First-principles data

| crystal | symmetry | case | method | remark | result |
|---|---|---|---|---|---|
| α-Al2O3 | R-3c, no. 167 | carbon incorporated on the oxygen sublattice adjacent to carbon incorporated on the oxygen sublattice (CO–CO), charge -2, atom: Al with 3 O at 1.83 to 1.92 Å and 2 C at 1.86 to 1.93 Å, 1.9 Å from the defect | r²SCAN | - | Bader charge of Al (ground state) 2.43 e; change in the Bader charge of Al (from the perfect crystal) -0.08 e |
| tetragonal TaTiN2 | I41/amd, no. 141 | aluminum incorporated on the tantalum sublattice (AlTa), an ordered alloy | r²SCAN | - | Bader charge of Al 2.54 e; magnetic moment of Al 0.0 μB; relaxation volume -3.9 Å³; shortest Al-N distance 1.98 Å |
| uncovered (111) face of aluminum | - | surface Al atom (bonded to 8 Al, and to Si of the adsorbate; level with the adsorbate-free surface's top heavy atom) beside the adsorbed product of the step SiMe3* → SiMe2* + Me* (earlier: SiMe3(NMe2) dissociates at its bond to NMe2), coverage 0.91 per nm² | r²SCAN on r²SCAN+rVV10 geometries | the product may have lower forms | Bader charge of Al (ground state) 0.45 e; Bader charge of Al (with the core hole, counting its charge) -1.15 e |
| rhombohedral AlLaO3 | R-3c, no. 167 | hydrogen interstitial (H_i), charge +1 | r²SCAN | - | Bader charge of Al (one atom 3.4 Å from the defect's centre) 2.52 e; Bader charge of O (one atom 3.6 Å from the defect's centre) -1.56 e; Bader charge of O (one atom 4.8 Å from the defect's centre) -1.54 e |
| cubic TiN | Fm-3m, no. 225 | aluminum interstitial (Al_i) | r²SCAN | - | Bader charge of Al 2.43 e; magnetic moment of Al 0.0 μB; relaxation volume 18.6 Å³; shortest Al-N distance 1.80 Å; shortest Al-Ti distance 2.27 Å |
| hexagonal ZnO | P63mc, no. 186 | Al solute atom at an Zn lattice site near the I2 SF on (0001), charge +1 | r²SCAN | - | Bader charge of Al (on the site nearest the fault plane) 2.56 e; distance from Al to its nearest atom (on the site nearest the fault plane) 1.792 Å; Bader charge of Al (far from the fault) 2.56 e; distance from Al to its nearest atom (far from the fault) 1.792 Å |
| Al adatom on free-standing 1H-phase MoS2 monolayer under 2% biaxial tension with a top-face and a bottom-face S vacancy placed as close as possible | - | where it lands | r²SCAN+rVV10 | - | Bader charge of Al 0.68 e; Hirshfeld moment of Al 0.01 μB; net spin moment 1 μB; shortest Al-S distance 2.69 Å; shortest Al-Mo distance 3.13 Å |
| cubic Cu | Fm-3m, no. 225 | vacancy-assisted aluminum migration, on Cu's site, paired with a vacancy of Cu | r²SCAN | - | Bader charge of Al (at the transition state) 1.70 e; magnetic moment of Al (at the transition state) 0.0 μB; relaxation volume (at the transition state) 0.5 Å³; shortest Al-Cu distance (at the transition state) 2.48 Å |
| pristine RuAl(110) | - | surface Al atom (bonded to 6 Ru and 4 Al, and to Al of the adsorbate; 0.1 Å below the adsorbate-free surface's top heavy atom) beside intact adsorbed AlCl3, coverage 1.00 per nm² | r²SCAN on r²SCAN+rVV10 geometries | at best metastable, as a reacted form is lower | Bader charge of Al (ground state) 1.84 e; Bader charge of Al (with the core hole, counting its charge) 0.22 e |
| cubic TiRu | Pm-3m, no. 221 | vacancy-assisted aluminum migration, on Ti's site, paired with a vacancy of Ti | r²SCAN | - | Bader charge of Al (at the transition state) 1.83 e; magnetic moment of Al (at the transition state) 0.0 μB; relaxation volume (at the transition state) -2.8 Å³; shortest Al-Ru distance (at the transition state) 2.65 Å; shortest Al-Ti distance (at the transition state) 2.99 Å |
| pristine NiAl(110) | - | surface Al atom (bonded to 8 Ni and 5 Al, and to C of the adsorbate; 2.0 Å below the adsorbate-free surface's top heavy atom) beside reacted CF (split into C (on Al and Ni) and F (on Al)), coverage 1.08 per nm² | r²SCAN on r²SCAN+rVV10 geometries | other products may be lower | Bader charge of Al (ground state) 1.89 e; Bader charge of Al (with the core hole, counting its charge) 0.30 e |
| (101) face of alpha-cristobalite SiO2 carrying 4.9 hydroxyls per square nanometre as single silanols | - | Al atom (bonded to O and 2 C, and to O of the surface) of intact adsorbed AlMe2(OiPr), coverage 0.61 per nm² | r²SCAN on r²SCAN+rVV10 geometries | - | Bader charge of Al (ground state) 2.36 e; Bader charge of Al (with the core hole, counting its charge) 2.55 e; adsorbate's gain of Bader electrons with the core hole (which overstates the charge transfer) 0.13 |
| AlN(0001) with NH3 adsorbed on a quarter of the first-layer Al atoms and NH2 on all the others | - | surface Al atom (bonded to 3 N, and to F of the adsorbate; 1.9 Å below the adsorbate-free surface's top heavy atom) beside reacted HF (split into F (on Al) and H (on N)), coverage 1.00 per nm² | r²SCAN on r²SCAN+rVV10 geometries | the slab has an unscreened polarization field; other products may be lower | Bader charge of Al (ground state) 2.43 e; Bader charge of Al (with the core hole, counting its charge) 2.78 e |
| uncovered (110) face of tantalum | - | Al atom (bonded to 4 Ta of the surface) of reacted AlCl3 (split into Al (on Ta) and 3 × Cl (on Ta)), coverage 0.81 per nm² | r²SCAN on r²SCAN+rVV10 geometries | other products may be lower | Bader charge of Al (ground state) 0.20 e; Bader charge of Al (with the core hole, counting its charge) -0.70 e; adsorbate's gain of Bader electrons with the core hole (which overstates the charge transfer) 1.87 |
| an extra Al atom in amorphous TiN | - | relaxed from the largest voids, mean over sites | r²SCAN | a learned potential made the glass | Bader charge of Al (at rest) 1.83 e; Bader volume of Al (at rest) 7.2 Å³; magnetic moment of Al (at rest) 0.0 μB; distance from Al to its nearest atom (at rest) 1.89 Å |
| hexagonal Ru | P63/mmc, no. 194 | Al substituting for Ru at the unstable stacking fault for 1/3[-12-10] slip on (10-10) | r²SCAN | - | Bader charge of Al (on the site nearest the fault plane) 1.91 e; distance from Al to its nearest atom (on the site nearest the fault plane) 2.543 Å; Bader charge of Al (far from the fault) 2.04 e; distance from Al to its nearest atom (far from the fault) 2.664 Å; relaxation volume (far from the fault) 0.8 Å³ |
| cubic Nb | Im-3m, no. 229 | vacancy-assisted aluminum migration, on Nb's site, paired with a vacancy of Nb | r²SCAN | - | Bader charge of Al (at the transition state) -0.09 e; magnetic moment of Al (at the transition state) 0.0 μB; relaxation volume (at the transition state) -8.9 Å³; shortest Al-Nb distance (at the transition state) 2.80 Å |
| cubic NbC | Fm-3m, no. 225 | aluminum incorporated on the carbon sublattice (AlC) | r²SCAN | - | Bader charge of Al 0.43 e; magnetic moment of Al 0.0 μB; relaxation volume 11.4 Å³; shortest Al-Nb distance 2.45 Å; shortest Al-C distance 3.18 Å |
| hexagonal TaN | P-6m2, no. 187 | aluminum incorporated on the tantalum sublattice (AlTa) | r²SCAN | - | Bader charge of Al 2.35 e; magnetic moment of Al 0.0 μB; relaxation volume -2.0 Å³; shortest Al-N distance 2.23 Å; shortest Al-Ta distance 2.87 Å |
| Ti3SiC2 | P63/mmc | Al migration by the vacancy mechanism, on Si's site, paired with a vacancy of Si | r²SCAN | - | Bader charge of Al (at the transition state) -0.08 e; magnetic moment of Al (at the transition state) 0.04 μB; relaxation volume (at the transition state) 5.6 Å³; shortest Al-Si distance (at the transition state) 2.48 Å; shortest Al-Ti distance (at the transition state) 2.54 Å |
| interstitial Al in amorphous MgAl2O4 | - | charge +1, mean over cells' lowest sites | r²SCAN | a learned potential made the glass | Bader charge of Al 1.22 e; net spin moment 0 μB |
| a-SiO2 of ordinary density, built by bond switching, containing one interstitial Al atom | - | charge 0, mean over cells' lowest sites | r²SCAN | the glass is a bond-switching model | Bader charge of Al 2.51 e; net spin moment 1 μB |
| bare Ir(111) | - | Al atom (in AlCl2; bonded to 2 Cl, and to 3 Ir of the surface) of the adsorbed product of the step AlCl3 → AlCl2* + Cl*, coverage 0.98 per nm² | r²SCAN on r²SCAN+rVV10 geometries | the product may have lower forms | Bader charge of Al (ground state) 2.20 e; Bader charge of Al (with the core hole, counting its charge) 1.63 e; adsorbate's gain of Bader electrons with the core hole (which overstates the charge transfer) 1.39 |
| Al single atom on pristine 1T-phase PtSe2 monolayer, free-standing | - | where it lands | r²SCAN+rVV10 | - | Bader charge of Al 1.15 e; shortest Al-Se distance 2.52 Å; shortest Al-Pt distance 2.79 Å |